1. an O vacancy near the interface of amorphous SiO2 on amorphous InGaZnO4 (model 2), 1.8 Å into the amorphous SiO2 from interface 1, total charge 0, reaction: Si-Si + H2O → Si-OH + H-Si: r2SCAN+rVV10 (remark: one path at one site in one model; the bonds that change differ from those named; may include a change elsewhere in the stack; not checked against measurements) reaction energy (negative = exothermic) -2.28 eV
2. disordered RuO2 layer on Ru(0001), with 3.8 OH per nm² (a model of ruthenium's native oxide), reaction Ru(tmm)(CO)3 → Ru(tmm)(CO)2* + CO (Ru(tmm)(CO)3 = tricarbonyl(trimethylenemethane)ruthenium), 1.57 nm² cell: rev-vdW-DF2//r2SCAN+rVV10 (remark: r2SCAN+rVV10 missed its lab check on barriers; includes a change of the surface's moments; its electronic state is in doubt; one patch of a glass that a learned potential made; other bonds change too; the adsorbed molecule has a nearly broken bond) activation barrier from the adsorbed state 1.18 eV